Calculated properties

Q: What does HISS give for an N vacancy with added F near the interface of Si3N4 on the polar faces of GaN (5.1 Å into the amorphous Si3N4 from interface 1, the Ga face, (0001), of GaN against Si3N4) (remark: one site in one model; includes a wider rearrangement of the stack; its rebonding leaves an atom further out short of a bond; not checked against measurements)?
A: The binding energy (BE) relative to gas-phase atomic F (E$_F$ − E$_{VBM}$ = 0 in GaN, positive means bound) is 3.55 eV.